| Compound | Symmetry | Theory | Result |
|---|---|---|---|
| PtIrSi$_2$ | Pmc2$_1$ | r²SCAN | field gradient Vzz (Ir) 14.9 ×10²¹ V/m²; field gradient's asymmetry (Ir) 0.27; quadrupole coupling size (Ir) 293 MHz; highest NQR line (Ir) 148 MHz; field gradient Vzz (Pt) 13.3 ×10²¹ V/m²; field gradient's asymmetry (Pt) 0.76 |
| Ca2Ag3Au2 | C2/m | r²SCAN | field gradient Vzz (Au) -23.8 ×10²¹ V/m²; field gradient's asymmetry (Au) 0.83 |
| ScMg2Au2Zn2 | R-3m | r²SCAN | field gradient Vzz (Au) 23.5 ×10²¹ V/m²; field gradient's asymmetry (Au) 0.00; quadrupole coupling size (Au) 311 MHz; highest NQR line (Au) 155 MHz |
| Ti2Pt2Au | P4/mbm | r²SCAN | field gradient Vzz (Pt) 12.5 ×10²¹ V/m²; field gradient's asymmetry (Pt) 0.34 |
| Ni5RhPt4 | P4/mmm | r²SCAN | field gradient Vzz (Rh) -0.21 ×10²¹ V/m²; field gradient's asymmetry (Rh) 0.00 |
| ZnPtIrCa$_2$ | Imm2 | r²SCAN | field gradient Vzz (Ir) -31.9 ×10²¹ V/m²; field gradient's asymmetry (Ir) 0.48 |
| Ga$_4$AuPd$_3$Sr$_2$ | P$\bar{4}$m2 | r²SCAN | field gradient Vzz (Au) 18.1 ×10²¹ V/m²; field gradient's asymmetry (Au) 0.00 |
| La4AuAsTe2 | P2/m | r²SCAN+rVV10 | field gradient Vzz (Au) -18.9 ×10²¹ V/m²; field gradient's asymmetry (Au) 0.67; quadrupole coupling size (Au) 249 MHz; highest NQR line (Au) 134 MHz |
| In$_4$AuSc$_5$ | P4/mmm | r²SCAN | field gradient Vzz (Au) 7.78 ×10²¹ V/m²; field gradient's asymmetry (Au) 0.00; quadrupole coupling size (Au) 103 MHz; highest NQR line (Au) 51.5 MHz |
| PtMoZrHf | P4mm | r²SCAN | field gradient Vzz (Hf) 7.58 ×10²¹ V/m²; quadrupole coupling size (Hf) 617 MHz; highest NQR line (Hf) 132 MHz |
| Pt$_2$CoTi | P4/mmm | r²SCAN | field gradient Vzz (Pt) 5.71 ×10²¹ V/m²; field gradient's asymmetry (Pt) 0.07 |
| TlHg$_2$Li$_3$ | P4/mmm | r²SCAN | field gradient Vzz (Hg) 0.97 ×10²¹ V/m²; field gradient's asymmetry (Hg) 0.00; quadrupole coupling size (Hg) 9.11 MHz; highest NQR line (Hg) 4.55 MHz |
| CrNiPt2 | P4/mmm | r²SCAN | field gradient Vzz (Pt) 5.41 ×10²¹ V/m²; field gradient's asymmetry (Pt) 0.54 |
| La5Ir2Ag2 | Cmce | r²SCAN | field gradient Vzz (Ir) -10.3 ×10²¹ V/m²; field gradient's asymmetry (Ir) 0.20; quadrupole coupling size (Ir) 203 MHz; highest NQR line (Ir) 102 MHz; field gradient's asymmetry (Ag) 0.13 |
| KIrP$_2$O$_8$ | C2/m | r²SCAN | field gradient Vzz (Ir) -32.6 ×10²¹ V/m²; field gradient's asymmetry (Ir) 0.51 |
| Ga$_2$PtNi$_3$Y$_2$ | P3m1 | r²SCAN | field gradient Vzz (Pt) 9.53 ×10²¹ V/m²; field gradient's asymmetry (Pt) 0.00 |
| OsLiNaBr$_6$ | P$\bar{3}$1c | r²SCAN+rVV10 | field gradient Vzz (Os) 35.4 ×10²¹ V/m²; field gradient's asymmetry (Os) 0.07; quadrupole coupling size (Os) 737 MHz; highest NQR line (Os) 369 MHz |
| In$_5$Pt | I4/mcm | r²SCAN | field gradient Vzz (Pt) 3.52 ×10²¹ V/m²; field gradient's asymmetry (Pt) 0.00 |
| Pt$_3$IrSc$_2$Ge$_4$ | P$\bar{4}$m2 | r²SCAN | field gradient Vzz (Ir) -4.54 ×10²¹ V/m²; field gradient's asymmetry (Ir) 0.00 |
| PtTe$_2$ | Pnma | r²SCAN+rVV10 | field gradient Vzz (Pt) -5.50 ×10²¹ V/m²; field gradient's asymmetry (Pt) 0.43 |
| LaAuAs | P3m1 | r²SCAN | field gradient Vzz (Au) 5.36 ×10²¹ V/m²; field gradient's asymmetry (Au) 0.00 |
| Zr$_{4}$FePt | I422, #97 | r²SCAN | field gradient Vzz (Fe) -0.86 ×10²¹ V/m² |
| ZnHgSe$_2$ | Pmn2$_1$ | r²SCAN+rVV10 | field gradient Vzz (Hg) -5.38 ×10²¹ V/m²; field gradient's asymmetry (Hg) 0.40; quadrupole coupling size (Hg) 50.3 MHz; highest NQR line (Hg) 25.8 MHz |
| Hg$_2$MgCs$_2$Te$_4$ | C2/m | r²SCAN+rVV10 | field gradient Vzz (Hg) -12.2 ×10²¹ V/m²; field gradient's asymmetry (Hg) 0.19; quadrupole coupling size (Hg) 114 MHz; highest NQR line (Hg) 57.2 MHz |